We ran r2SCAN meta-GGA on neutral antisite Zn on the Pd sublattice ($\mathrm{Zn_{Pd}}$) (13-fold site) in AgPd$_{5}$Zn$_{4}$ [P4/mmm, #123] (40-atom supercell) and found that its mean outward shift of the defect site's first shell of neighbours is 0.007 Å and its largest shift of a host atom is 0.022 Å.